DFT results

With DFT (r2SCAN), we obtain for an Y₅Ir₃(110) slab (P4/ncc, no. 130) (outermost layer 2 Y, subsurface Ir) an E_vac − E_F of 2.94 eV.

Calculations on the (001) surface of Hf5TiN6 (C2/m) (ending in half a plane of Hf over 3 N) with DFT (r2SCAN) yield an E_vac − E_F of 4.20 eV.

With DFT (r2SCAN), we obtain for a TiCoGe(112̄1) slab (P6̄2m, no. 189) (outermost layer CoGe, subsurface Ti) an E_vac − E_F of 4.48 eV.

Calculations on a MgAlSi(001) slab (Pnma, no. 62) (outermost layer Mg, subsurface Si) with DFT (r2SCAN) yield an E_vac − E_F of 3.77 eV.

Calculations on a Ca₅Pd₂Au(110) slab (I4/mcm, no. 140) (outermost layer half a plane of Pd, subsurface Ca₄Pd₂) with DFT (r2SCAN) yield an E_vac − E_F of 3.09 eV.

Calculations on an Y₃C(011) slab (Immm, no. 71) (outermost layer Y, subsurface C) with r2SCAN+rVV10 yield an E_vac − E_F of 2.60 eV.

With DFT (r2SCAN), we obtain for an YPtGe(100) slab (Pnma, no. 62) (outermost layer 2 Y, subsurface Ge) an E_vac − E_F of 3.23 eV.

Calculations on the (0001) surface of Ti3Bi2 (R-3m) (ending in 2 Bi over Bi) with DFT (r2SCAN) yield an E_vac − E_F of 4.61 eV.

Calculations on the (110) surface of Ca2MnGaO5 (Ima2) (ending in half a plane of Mn over CaO) with DFT (r2SCAN) yield an E_vac − E_F of 2.95 eV.

With DFT (r2SCAN), we obtain for a CeCr₂Si₂C(100) slab (P4/mmm, no. 123) (outermost layer CeCrC, subsurface CrSi₂) an E_vac − E_F of 3.16 eV.

Calculations on a Ba₂Ca₂Bi₂O(210) slab (I4/mmm, no. 139) (outermost layer Ba₂Ca₂Bi₂O, subsurface Ba₂Ca₂Bi₂O) with r2SCAN+rVV10 yield an E_vac − E_F of 3.02 eV.

With DFT (r2SCAN), we obtain for a Ba₅Ag₂(100) slab (C2/c, no. 15) (outermost layer half a plane of Ba, subsurface Ba and Ag) an E_vac − E_F of 2.40 eV.

Calculations on the (101) surface of Sr2Cu6P5 (I4/mmm) (ending in Cu over P, P, Cu and Sr) with DFT (r2SCAN) yield an E_vac − E_F of 3.96 eV.

Calculations on a V₆CrMn(011) slab (Amm2, no. 38) (outermost layer 2 V, subsurface VCr) with DFT (r2SCAN) yield an E_vac − E_F of 3.95 eV.

Calculations on the (10-1) surface of HgSn3SbP (P21/m) (ending in Hg over Sn) with r2SCAN+rVV10 yield an E_vac − E_F of 3.99 eV.

Calculations on a CaNi₅Ge₃(001) slab (P4/mbm, no. 127) (outermost layer Ca, subsurface Ge) with DFT (r2SCAN) yield an E_vac − E_F of 2.39 eV.

With DFT (r2SCAN), we obtain for an Y₂IrAgC(001) slab (P4/mmm, no. 123) (outermost layer half a plane of IrAg, subsurface Y₂C) an E_vac − E_F of 3.68 eV.

With DFT (r2SCAN), we obtain for an epsilon-Fe₂N(101̄0) slab (outermost layer half a plane of Fe₂N, subsurface Fe₂N and Fe₂N) an E_vac − E_F of 4.02 eV.

Calculations on the (101) surface of ScPtSi (Pnma) (ending in Sc2PtSi over Pt) with DFT (r2SCAN) yield an E_vac − E_F of 3.55 eV.

With DFT (r2SCAN), we obtain for a BaTa₄O₆(101) slab (P4/mmm, no. 123) (outermost layer O (out of TaO₂), subsurface TaO (out of TaO₂) and TaO₂) an E_vac − E_F of 3.92 eV.

With DFT (r2SCAN), we obtain for a Li₄NbO₄(110) slab (I4/m, no. 87) (outermost layer Li, subsurface O) an E_vac − E_F of 1.79 eV.

Calculations on the (012) surface of Mn3CoB4 (Pm) (ending in 2 B over MnCo) with DFT (r2SCAN) yield an E_vac − E_F of 5.00 eV.

Calculations on an ordered W₀.₂₅Mo₀.₇₅(001) slab (C2/m, no. 12) (outermost layer Mo, subsurface Mo, Mo, W, Mo, W, Mo, Mo, Mo, Mo and W) with DFT (r2SCAN) yield an E_vac − E_F of 4.24 eV.

With DFT (r2SCAN), we obtain for a V₅As₄(100) slab (I4/m, no. 87) (outermost layer As, subsurface V) an E_vac − E_F of 4.38 eV.